Computed values

When an O atom (neighbours Zn at 1.92 Å (which has 4 O), Zn at 2.02 Å (4 O), Zn at 2.05 Å (3 O), In at 2.23 Å (5 O); 2.67 Å from the defect) at interstitial H (charge -1; as H on metal; nearest metals Zn at 1.7 Å, In at 2.1 Å, In at 3.0 Å, Zn at 3.3 Å and In at 3.9 Å) in a-InZnO (In:Zn = 2:1) is calculated with HSE06 ΔSCF on r2SCAN geometries (remark: not checked against measurements; a learned potential made the glass; usually not the lowest form at this charge; without the cell's charged background, about 0.2 eV higher per unit of positive charge), the core-level O 1s binding-energy shift (relative to its element's mean in the defect-free film) is -0.49 eV.
When an O atom (bonded to 2 In, 1 Ga and 1 Zn; 3.52 Å from the defect) at interstitial H (charge -1; as H on metal; nearest metals Ga at 1.6 Å, Ga at 1.9 Å, Zn at 3.1 Å, In at 3.1 Å and Ga at 3.4 Å) in amorphous In-Ga-Zn-O (In:Ga:Zn = 2:1:2) is calculated with DFT (r2SCAN) (remark: not checked against measurements; a learned potential made the glass; usually not the lowest form at this charge; includes a lasting rearrangement of the glass; without the cell's charged background, about 0.2 eV higher per unit of positive charge; with the core hole its sign may differ), the initial-state O 1s binding-energy shift (relative to its element's mean in the defect-free film) is -0.24 eV and the initial-state O 1s binding-energy shift (relative to the same atom without the defect) is 0.18 eV.
When the reaction Ti(CH3)Cl2* → Ti(CH3)Cl* + Cl* on Si/Ti-terminated C54-TiSi2(131) (axes a < b < c) is calculated with harmonic transition-state theory on RPBE//rev-vdW-DF2, the log10 of the forward rate constant in s⁻¹ (200 °C) is 2.4, the log10 of the forward rate constant in s⁻¹ (300 °C) is 4.1, the log10 of the forward rate constant in s⁻¹ (400 °C) is 5.3 and the log10 of the backward rate constant in s⁻¹ (300 °C, per site at unit coverages) is 3.2.
When Sr-Ge co-doped wurtzite AlN with 25% Sr and 25% Ge on the cation sites (zero external stress, random alloy modelled by one Al$_{24}$Sr$_{12}$Ge$_{12}$N$_{48}$ SQS) is calculated with hybrid DFT (HSE06), the longitudinal sound speed along c at open circuit is 7.57 km/s.
When the etch reaction LaCl3(s) + 3 HNMe2(g) → La(NMe2)3(g) + 3 HCl(g) of LaCl$_3$(s) in P63/m is calculated with rev-vdW-DF2//r2SCAN+rVV10 (remark: only r2SCAN+rVV10 has a lab check's verdict), the overall reaction energy per atom removed is 7.30 eV.
We ran LAK on r2SCAN geometries on an O atom (bonded to 1 In and 2 Ga; 3.06 Å from the defect) at an O vacancy (charge +2; the missing O was bonded to 2 Ga; nearest metals Ga at 1.9 Å, Ga at 2.7 Å, Ga at 2.8 Å, In at 2.8 Å and Ga at 3.1 Å) in a-InGaO (In:Ga = 1:2) (remark: such values missed their lab check; a learned potential made the glass) and found that its quadrupole coupling C_Q of ¹⁷O is 4.50 MHz.
We ran DFT (r2SCAN) on a Re$_\text{Ga}$ center in GaP (total magnetic moment 1 μB for q = +1 and 0 μB for q = 0) (remark: such values missed their lab check) and found that its relaxation energy (charge +1, from the geometry of charge 0) is 0.08 eV, its Huang Rhys factor (charge +1, from the geometry of charge 0) is 2.9, its effective phonon energy (charge +1, along the +1/0 configuration coordinate) is 23 meV, its relaxation energy (charge 0, from the geometry of charge +1) is 0.08 eV, its Huang Rhys factor (charge 0, from the geometry of charge +1) is 2.9 and its effective phonon energy (charge 0, along the +1/0 configuration coordinate) is 24 meV.
When the decomposition of surface-bound BH$_3$ to surface-bound BH$_2$ and H on Mo(110) with 10.7 coadsorbed O atoms per nm² (lateral cell area: 1.12 nm²) is calculated with harmonic transition-state theory on optB88-vdW//rev-vdW-DF2 (remark: the same calculation in rev-vdW-DF2 missed its lab check on clean surfaces' barriers; the layer rearranges into a higher form than its reference, and a lower one may exist; the layer has a lower arrangement that the search missed), the log10 of the forward rate constant in s⁻¹ (200 °C) is 11.7, the log10 of the forward rate constant in s⁻¹ (300 °C) is 12.0 and the log10 of the forward rate constant in s⁻¹ (400 °C) is 12.2.
When gaseous SnMe2I (name: iododimethyltin) is calculated with binary-encounter-Bethe (BEB) theory on Hartree-Fock orbitals with an ωB97M-V threshold (remark: this method missed its lab check), the peak total electron-impact ionization cross section is 15.5 Å².
We ran r2SCAN on a learned potential's geometries on a single H atom inserted into amorphous Ta$_4$N (mean value for the set of cells) (remark: a learned potential made the glass) and found that its mean hop length along the easiest endless path is 1.3 Å.
When the cleavage of the Ti-O bond in Ti(OH)$_3$-OSi(OH)$_3$ (a model cluster for Ti silicate) by aqueous H$_3$PO$_4$ (extra explicit waters: 3, etchant: 1 M, path: new group binds to the metal first) is calculated with ωB97M-V/SMD//B3LYP-D4 (remark: this method missed its lab check; the change with temperature is unreliable; the metal has fewer neighbors than in many solids, so may react far more easily than its film; the metal may hold too few waters; ωB97M-V's barriers on metals are below measured ones; forms with a further bridge, which can be much lower, were left out), the Gibbs energy barrier at 80 °C (largest rise from the reactants or any minimum reached first) is 45.5 kJ/mol, the log10 of the Eyring rate per bond in s⁻¹ (80 °C, 1 mol/L of etchant) is 6.1 and the Gibbs energy barrier at 160 °C (largest rise from the reactants or any minimum reached first) is 46.6 kJ/mol.
When the (Mg$_\text{Hf}$ + N$_\text{O}$) complex in ferroelectric orthorhombic HfO$_2$ (charge +3, at a 3-fold site of O, C1 symmetry, local vibrational mode: the 2nd highest of 3, an asymmetric O-N-O stretch) is calculated with DFT (r2SCAN) (remark: its lab check passed, but had no case like this), the harmonic wavenumber is 1243 cm-1 and the harmonic wavenumber (¹⁵N in place of ¹⁴N at the defect's N) is 1217 cm-1.
When Ag diffusion along the Σ5 (001) twist grain boundary in fcc Cu is calculated with DFT (PBEsol) (remark: the same calculation in r2SCAN missed its lab check), the energy of the substitutional Ag above the most stable state of Ag there is 0.00 eV, the energy of the pair of substitutional Ag and a vacancy on Cu sites above the most stable state of Ag there is 0.53 eV and the energy of the Ag interstitial or interstitialcy above the most stable state of Ag there is 0.69 eV.
We ran B2GP-PLYP-D3(BJ)//ωB97X-D3(BJ) on gaseous MoCl5(py)⁻ (triplet, anion of: pentachloro(pyridine)molybdenum) (remark: the singlet is spin-contaminated, so the true gap is probably about twice this) and found that its electronic energy of the singlet relative to the triplet is 0.37 eV.
We ran DFT (r2SCAN) on CSi in P6$_3$mc, no. 186 (wurtzite phase, under pure shear stress on the (0001) plane in the [2-1-10] direction) and found that its distance between the Si-C neighbours that the load stretches most (at 0% shear strain) is 1.882 Å, its distance between the Si-C neighbours that the load stretches most (at 1.4% shear strain) is 1.886 Å, its distance between the Si-C neighbours that the load stretches most (at 3.5% shear strain) is 1.893 Å, its distance between the Si-C neighbours that the load stretches most (at 7% shear strain) is 1.904 Å, its distance between the Si-C neighbours that the load stretches most (at 10.5% shear strain) is 1.916 Å and its distance between the Si-C neighbours that the load stretches most (at 14% shear strain) is 1.929 Å.
When brittle cleavage on a (111) plane containing an interstitial hydrogen layer in Ir in Fm-3m, no. 225 (hydrogen sheet of 31.27 atoms per nm², i.e. 2 per primitive 1×1 cell, uncharged cell, split between atomic planes separated by 2.22 Å, surface then relaxed with the hydrogen on it) is calculated with DFT (r2SCAN), the Bader charge of H is -0.03 e, the shortest H-Ir distance (the lower of its 2 distinct values) is 1.582 Å, the shortest H-Ir distance (the higher of its 2 distinct values) is 1.583 Å and the height of H above the outermost host atom is 1.58 Å.
We ran r2SCAN+rVV10 on rescaled r2SCAN geometries on Br hopping between interstitial positions in NTa in P-6m2, no. 187 (stable configuration: substitutional Br on the N sublattice plus the ejected N atom) (remark: not checked against measurements; the small cell strains the interstitial, raising its energy; the small cell strains the saddle, raising its energy; a lower path may have been missed; reaching this path from the most stable site may cost more) and found that its migration barrier for diffusion along [001] (without zero-point energy) is 5.45 eV and its migration barrier for diffusion along [001] (with zero-point energy from r2SCAN) is 5.43 eV.
We ran rev-vdW-DF2 on SiCl$_2$* → SiCl* + Cl* on Ni/Si-terminated NiSi(111) with 3.5 Cl/nm² preadsorbed (lateral cell area: 1.16 nm²) (remark: this method missed its lab check on clean surfaces' barriers; the saddle has no imaginary mode on a rigid slab; the surface itself rearranges) and found that its activation barrier from the adsorbed reactant is 0.27 eV, its reverse activation barrier from the separately adsorbed products is 0.83 eV and its energy of the transition state less that on the clean surface, both relative to the gas is 0.47 eV.
When the reaction Hf(NH3)Br4* → Hf(NH2)Br4* + H* on Hf/N-terminated HfN(100) is calculated with rev-vdW-DF2 (remark: this method missed its lab check; a much lower path may exist), the activation barrier from the adsorbed reactant is 1.68 eV.
We ran TASK on N substituting for O near the a-HfO$_2$/a-In$_3$GaZn$_2$O$_8$ interface (a-HfO$_2$ side, 0.5 Å from interface 1, local coordination 2 Hf + 1 In + 1 Zn) (remark: one site in one model; a metastable level in HSE06; not converged with the cell's size; the same calculation in HSE06 missed its lab check) and found that its transition level above valence band of amorphous In3GaZn2O8 (+2/-1) is 0.40 eV.
We ran DFT (r2SCAN) on a Ga atom (bonded to 4 O; to 5 O without the defect; 3.02 Å from the defect) at interstitial H (charge -1; as H on metal; nearest metals Ga at 1.6 Å, Ga at 1.6 Å, Ga at 2.9 Å, Ga at 3.0 Å and Ga at 3.3 Å) in amorphous Ga-Zn oxide (Ga:Zn = 5:1) (remark: not checked against measurements; a learned potential made the glass; usually not the lowest form at this charge; without the cell's charged background, about 0.2 eV higher per unit of positive charge; with the core hole its sign may differ) and found that its initial-state Ga 1s binding-energy shift (relative to its element's mean in the defect-free film) is -0.46 eV and its initial-state Ga 1s binding-energy shift (relative to the same atom without the defect) is -0.40 eV.
We ran HSE06 ΔSCF on r2SCAN+rVV10 geometries on a surface Al atom (bonded to 3 N, and to Cl of the adsorbate; 0.1 Å below the adsorbate-free surface's top heavy atom; one of 3 alike) beside reacted Si2Cl6 (split into Cl4Si2 (on Al and N) and 2 × Cl (on Al)) on clean AlN(10-10) surface (adsorption density 1.08 nm⁻²) (remark: its lab check passed, but had no case like this; other products may be lower) and found that its core-level Al 2p3/2 binding-energy shift (relative to the substrate's own line) is 0.61 eV.
We ran RPBE on rescaled r2SCAN geometries on interstitial C in Ta in P42/mnm (under 1 bar each of CH4 and H2, if no compound forms) (remark: the same calculation in r2SCAN missed its lab check on heats of solution; beyond the dilute limit, so only a formal value) and found that its log10 of the solubility in C atoms per host atom (100 °C) is 0.2, its log10 of the solubility in C atoms per host atom (400 °C) is 2.2 and its log10 of the solubility in C atoms per host atom (800 °C) is 3.4.
When an O atom (bonded to 2 Si at 1.63 to 1.64 Å with an angle of 130°; 2.0 Å from the defect's centre; 2.4 Å into the amorphous SiO2 from the interface) at a Si dangling bond (backed by three O) with added F (charge 0; 4.0 Å into the amorphous SiO2 from the interface) in a stack of SiO2 on Si(001) (model 4) is calculated with PBEsol ΔSCF on HSE06 geometries (remark: atoms' shifts narrowly missed their lab check; one small model of the interface), the core-level O 1s binding-energy shift (relative to the mean line inside the amorphous SiO2 without the defect) is -0.15 eV, the initial-state part of the O 1s shift (relative to the mean line inside the amorphous SiO2 without the defect) is 0.05 eV and the final-state (screening) part of the O 1s shift (relative to the mean line inside the amorphous SiO2 without the defect) is -0.20 eV.
When a V$_\text{O}$ center in ceria (CeO$_2$) (total magnetic moment 0 μB for q = +2 and 1 μB for q = +1) is calculated with hybrid DFT (HSE06) (remark: such barriers missed their lab check, and real ones can be far lower), the classical capture barrier from the configuration-coordinate curves (electron capture at charge +2) is 0.00 eV, the Marcus capture barrier (electron capture at charge +2) is 0.00 eV, the classical capture barrier from the configuration-coordinate curves (hole capture at charge +1) is 1.30 eV and the Marcus capture barrier (hole capture at charge +1) is 1.57 eV.
When Ni on Si's site in Si2N2O in Cmc21 (charge -2, spin 1, about C1 symmetry, nucleus: N with 2 Si at 1.64 to 1.65 Å and 1 Ni at 1.93 Å, 1.93 Å from the atom with the most spin) is calculated with hybrid DFT (HSE06), the isotropic ¹⁴N hyperfine coupling a is 2.39 MHz, the axial ¹⁴N hyperfine coupling b (A∥ = a + 2b) is 1.16 MHz, the net spin on the atom (in its Voronoi cell) is 0.039 electrons, the net s spin on the atom (in its PAW sphere) is 0.002 electrons and the net p spin on the atom (in its PAW sphere) is 0.021 electrons.
When gaseous TeH(NHtBu) (name: (tert-butylamido)hydridotellurium) is calculated with ωB97X-D3(BJ), the Te-H distance (center to ligand) is 1.668 Å, the Te-N distance is 2.002 Å and the H-Te-N angle is 100 degrees.
When a Zn atom (bonded to 5 O; 3.54 Å from the defect) at interstitial H (charge +1; as a hydroxyl; nearest metals Zn at 2.4 Å, Zn at 2.5 Å, Zn at 2.5 Å, Zn at 2.6 Å and Zn at 2.8 Å) in a-GaZnO (Ga:Zn = 1:5) is calculated with DFT (r2SCAN) (remark: not checked against measurements; a learned potential made the glass; includes a lasting rearrangement of the glass; without the cell's charged background, about 0.2 eV higher per unit of positive charge; with the core hole its sign may differ), the initial-state Zn 1s binding-energy shift (relative to its element's mean in the defect-free film) is 0.16 eV and the initial-state Zn 1s binding-energy shift (relative to the same atom without the defect) is -0.01 eV.
When the first-order saddle point on the gas-phase protolysis pathway from InCl$_3$ + PH$_3$ to In(PH$_2$)Cl$_2$ + HCl (on the singlet surface) is calculated with ωB97X-D3(BJ), the In-Cl distance (breaking bond) is 2.61 Å, the In-Cl Mayer bond order (breaking bond) is 0.48, the H-P distance (breaking bond) is 1.76 Å, the H-P Mayer bond order (breaking bond) is 0.43, the In-P distance (forming bond) is 2.49 Å and the In-P Mayer bond order (forming bond) is 0.81.
When silicon nitride Si-N scission by OH⁻ with N(CH$_3$)$_4$⁺ (aqueous, cluster model Si(NHSiH$_3$)(NH$_2$)$_2$-NHSiH$_3$) (associative mechanism, 3 additional explicit waters, preformed etchant complex at 1 mol/L) is calculated with PBE0-D3(BJ)/SMD//B3LYP-D4 (remark: this method missed its lab check), the Gibbs energy of the product complex relative to the separated reactants (25 °C) is -28.2 kJ/mol.
When an O atom (bonded to 4 In; to 3 In without the defect; 2.71 Å from the defect) at an O vacancy holding two H (charge 0; as two H on metals; the missing O was bonded to 3 In; nearest metals In at 2.0 Å, In at 2.1 Å, In at 2.2 Å, In at 3.3 Å and Zn at 3.3 Å) in a-InZnO (In:Zn = 5:1) is calculated with DFT (r2SCAN) (remark: not checked against measurements; a learned potential made the glass; with the core hole its sign may differ), the initial-state O 1s binding-energy shift (relative to its element's mean in the defect-free film) is 0.24 eV and the initial-state O 1s binding-energy shift (relative to the same atom without the defect) is 0.00 eV.
We ran harmonic transition-state theory on optB88-vdW//rev-vdW-DF2 on Co(CH$_2$CHCH$_2$)(CO)$_2$* dissociation into Co(CO)$_2$* and CH$_2$CHCH$_2$* on the Al/Co-terminated CoAl(110) surface (remark: the same calculation in rev-vdW-DF2 missed its lab check on barriers; a ligand is bound by another atom than usual; no saddle was found on the path) and found that its log10 of the backward rate constant in s⁻¹ (300 °C, per site at unit coverages) is 5.2.